| Compound | Space group | Case | Theory | Remark | Result |
|---|---|---|---|---|---|
| HfPtAl | P-62c, No. 190 | r²SCAN geometry | r2SCAN + SOC + Boltzmann transport with a constant relaxation time | the same calculation in r2SCAN missed its lab check on Hall coefficients for a constant mean free path; so anisotropic that a polycrystal's value can lie far from the mean | ordinary RH at 295 K (H ∥ a, low-field limit, negative if electron-like) -3.58 ×10⁻¹⁰ m³/C; ordinary weak-field Hall coefficient at 295 K with the field along the c axis (negative for electron-like carriers) 30.0 ×10⁻¹⁰ m³/C; ordinary Hall coefficient R0 in the weak-field limit at 295 K, averaged over directions (negative for electron-like carriers) 7.61 ×10⁻¹⁰ m³/C |
| YCu4In | F-43m | r2SCAN structure | r2SCAN + Boltzmann transport with a constant mean free path | this method missed its lab check; its Fermi surface is small, so slight doping could change this greatly; the bands' parts of the mean Hall coefficient nearly cancel, so unequal scattering could change even its sign | ordinary RH at 295 K (low-field limit, negative if electron-like) -0.515 ×10⁻¹⁰ m³/C |
| C14 SrMg2 | P63/mmc, No. 194 | r²SCAN geometry | LAK + Boltzmann transport with a constant relaxation time | the same calculation in r2SCAN missed its lab check on Hall coefficients for a constant mean free path | ordinary RH at 295 K (H ∥ a, low-field limit, negative if electron-like) 8.25 ×10⁻¹⁰ m³/C; ordinary weak-field Hall coefficient at 295 K with the field along the c axis (negative for electron-like carriers) 3.52 ×10⁻¹⁰ m³/C; ordinary Hall coefficient R0 in the weak-field limit at 295 K, averaged over directions (negative for electron-like carriers) 6.67 ×10⁻¹⁰ m³/C |
| Lu4B3C4 | P-1, No. 2 | crystal structure from r²SCAN, cell edges a, b, c in order of increasing length | PBEsol + Boltzmann transport with a constant relaxation time | the same calculation in r2SCAN missed its lab check on Hall coefficients for a constant mean free path; the mean Hall coefficient's sign depends on the scattering that is assumed; so anisotropic that a polycrystal's value can lie far from the mean | ordinary Hall coefficient R0 in the weak-field limit at 295 K, averaged over directions (negative for electron-like carriers) 0.440 ×10⁻¹⁰ m³/C |
| NiPdTe | Pnma, No. 62 | r2SCAN-relaxed structure, b < c < a | LAK + Boltzmann transport with a constant mean free path | the same calculation in r2SCAN missed its lab check | ordinary RH at 295 K (H ∥ a, low-field limit, negative if electron-like) -2.95 ×10⁻¹⁰ m³/C; ordinary RH (B ∥ b, B → 0, 295 K) -6.17 ×10⁻¹⁰ m³/C; ordinary weak-field Hall coefficient at 295 K with the field along the c axis (negative for electron-like carriers) 1.01 ×10⁻¹⁰ m³/C; ordinary Hall coefficient R0 in the weak-field limit at 295 K, averaged over directions (negative for electron-like carriers) -2.70 ×10⁻¹⁰ m³/C |
| Zr3O | R-3c, No. 167 | r²SCAN geometry | PBEsol + Boltzmann transport with a constant mean free path | the same calculation in r2SCAN missed its lab check; a component's sign depends on the scattering that is assumed; so anisotropic that a polycrystal's value can lie far from the mean | ordinary RH at 295 K (H ∥ a, low-field limit, negative if electron-like) -8.76 ×10⁻¹⁰ m³/C; ordinary weak-field Hall coefficient at 295 K with the field along the c axis (negative for electron-like carriers) -4.49 ×10⁻¹⁰ m³/C; ordinary Hall coefficient R0 in the weak-field limit at 295 K, averaged over directions (negative for electron-like carriers) -7.34 ×10⁻¹⁰ m³/C |
| YNiAl2 | Cmcm, No. 63 | r²SCAN meta-GGA geometry, axes labelled b, c, a from longest to shortest | HSE06 + Boltzmann transport with a constant mean free path | the same calculation in r2SCAN missed its lab check; a component's sign depends on the scattering that is assumed; so anisotropic that a polycrystal's value can lie far from the mean | ordinary RH at 295 K (H ∥ a, low-field limit, negative if electron-like) -0.663 ×10⁻¹⁰ m³/C; ordinary RH (B ∥ b, B → 0, 295 K) 4.91 ×10⁻¹⁰ m³/C; ordinary weak-field Hall coefficient at 295 K with the field along the c axis (negative for electron-like carriers) 2.99 ×10⁻¹⁰ m³/C; ordinary Hall coefficient R0 in the weak-field limit at 295 K, averaged over directions (negative for electron-like carriers) 2.41 ×10⁻¹⁰ m³/C |
| ZrCuGe | Pnma, No. 62 | r2SCAN cell and atomic positions, with c > a > b | HSE06 + Boltzmann transport with a constant mean free path | the same calculation in r2SCAN missed its lab check | ordinary RH at 295 K (H ∥ a, low-field limit, negative if electron-like) 3.21 ×10⁻¹⁰ m³/C; ordinary RH (B ∥ b, B → 0, 295 K) 4.12 ×10⁻¹⁰ m³/C; ordinary weak-field Hall coefficient at 295 K with the field along the c axis (negative for electron-like carriers) 0.916 ×10⁻¹⁰ m³/C; ordinary Hall coefficient R0 in the weak-field limit at 295 K, averaged over directions (negative for electron-like carriers) 2.75 ×10⁻¹⁰ m³/C |
| Zr6CoAs2 | P-62m, No. 189 | r²SCAN geometry | r2SCAN + Boltzmann transport with a constant mean free path | this method missed its lab check; so anisotropic that a polycrystal's value can lie far from the mean | ordinary RH at 295 K (H ∥ a, low-field limit, negative if electron-like) -1.04 ×10⁻¹⁰ m³/C; ordinary weak-field Hall coefficient at 295 K with the field along the c axis (negative for electron-like carriers) 9.71 ×10⁻¹⁰ m³/C; ordinary Hall coefficient R0 in the weak-field limit at 295 K, averaged over directions (negative for electron-like carriers) 2.54 ×10⁻¹⁰ m³/C |
| TaRuP | Pnma, No. 62 | r2SCAN cell and atomic positions, with c > a > b | LAK + Boltzmann transport with a constant relaxation time | the same calculation in r2SCAN missed its lab check on Hall coefficients for a constant mean free path; a component's sign depends on the scattering that is assumed; so anisotropic that a polycrystal's value can lie far from the mean | ordinary RH at 295 K (H ∥ a, low-field limit, negative if electron-like) -2.00 ×10⁻¹⁰ m³/C; ordinary RH (B ∥ b, B → 0, 295 K) -8.62 ×10⁻¹⁰ m³/C; ordinary weak-field Hall coefficient at 295 K with the field along the c axis (negative for electron-like carriers) -14.3 ×10⁻¹⁰ m³/C; ordinary Hall coefficient R0 in the weak-field limit at 295 K, averaged over directions (negative for electron-like carriers) -8.29 ×10⁻¹⁰ m³/C |
| Hf3P2 | Pnma, No. 62 | r2SCAN-relaxed structure, b < c < a | HSE06 + Boltzmann transport with a constant mean free path | the same calculation in r2SCAN missed its lab check | ordinary RH at 295 K (H ∥ a, low-field limit, negative if electron-like) -7.84 ×10⁻¹⁰ m³/C; ordinary RH (B ∥ b, B → 0, 295 K) -24.4 ×10⁻¹⁰ m³/C; ordinary weak-field Hall coefficient at 295 K with the field along the c axis (negative for electron-like carriers) -7.08 ×10⁻¹⁰ m³/C; ordinary Hall coefficient R0 in the weak-field limit at 295 K, averaged over directions (negative for electron-like carriers) -13.1 ×10⁻¹⁰ m³/C |
| HfAu3 | Pmmn, No. 59 | r²SCAN meta-GGA geometry, axes labelled b, c, a from longest to shortest | HSE06 + Boltzmann transport with a constant relaxation time | the same calculation in r2SCAN missed its lab check on Hall coefficients for a constant mean free path; a component's sign depends on the scattering that is assumed; so anisotropic that a polycrystal's value can lie far from the mean | ordinary RH at 295 K (H ∥ a, low-field limit, negative if electron-like) -3.72 ×10⁻¹⁰ m³/C; ordinary RH (B ∥ b, B → 0, 295 K) -0.759 ×10⁻¹⁰ m³/C; ordinary weak-field Hall coefficient at 295 K with the field along the c axis (negative for electron-like carriers) -1.05 ×10⁻¹⁰ m³/C; ordinary Hall coefficient R0 in the weak-field limit at 295 K, averaged over directions (negative for electron-like carriers) -1.84 ×10⁻¹⁰ m³/C |
| CrB-type HfNi | - | r²SCAN meta-GGA geometry, axes labelled b, c, a from longest to shortest | HSE06 + Boltzmann transport with a constant mean free path | the same calculation in r2SCAN missed its lab check; a component's sign depends on the scattering that is assumed | ordinary RH at 295 K (H ∥ a, low-field limit, negative if electron-like) -0.460 ×10⁻¹⁰ m³/C; ordinary RH (B ∥ b, B → 0, 295 K) 0.609 ×10⁻¹⁰ m³/C; ordinary weak-field Hall coefficient at 295 K with the field along the c axis (negative for electron-like carriers) -1.56 ×10⁻¹⁰ m³/C; ordinary Hall coefficient R0 in the weak-field limit at 295 K, averaged over directions (negative for electron-like carriers) -0.470 ×10⁻¹⁰ m³/C |
| Ca3Tl5 | Cmcm, No. 63 | r2SCAN cell and atomic positions, with c > a > b | HSE06 + Boltzmann transport with a constant relaxation time | the same calculation in r2SCAN missed its lab check on Hall coefficients for a constant mean free path; a component's sign depends on the scattering that is assumed | ordinary RH at 295 K (H ∥ a, low-field limit, negative if electron-like) -5.53 ×10⁻¹⁰ m³/C; ordinary RH (B ∥ b, B → 0, 295 K) 3.77 ×10⁻¹⁰ m³/C; ordinary weak-field Hall coefficient at 295 K with the field along the c axis (negative for electron-like carriers) -2.54 ×10⁻¹⁰ m³/C; ordinary Hall coefficient R0 in the weak-field limit at 295 K, averaged over directions (negative for electron-like carriers) -1.43 ×10⁻¹⁰ m³/C |
| GeNb3S6 | P63/mcm, No. 193 | r²SCAN geometry | r2SCAN + Boltzmann transport with a constant mean free path | this method missed its lab check; so anisotropic that a polycrystal's value can lie far from the mean | ordinary RH at 295 K (H ∥ a, low-field limit, negative if electron-like) 10.7 ×10⁻¹⁰ m³/C; ordinary weak-field Hall coefficient at 295 K with the field along the c axis (negative for electron-like carriers) 14.7 ×10⁻¹⁰ m³/C; ordinary Hall coefficient R0 in the weak-field limit at 295 K, averaged over directions (negative for electron-like carriers) 12.0 ×10⁻¹⁰ m³/C |
| LuPd2Si2 | I4/mmm, No. 139 | r²SCAN geometry | r2SCAN + SOC + Boltzmann transport with a constant relaxation time | the same calculation in r2SCAN missed its lab check on Hall coefficients for a constant mean free path | ordinary RH at 295 K (H ∥ a, low-field limit, negative if electron-like) 0.919 ×10⁻¹⁰ m³/C; ordinary weak-field Hall coefficient at 295 K with the field along the c axis (negative for electron-like carriers) -0.851 ×10⁻¹⁰ m³/C; ordinary Hall coefficient R0 in the weak-field limit at 295 K, averaged over directions (negative for electron-like carriers) 0.329 ×10⁻¹⁰ m³/C |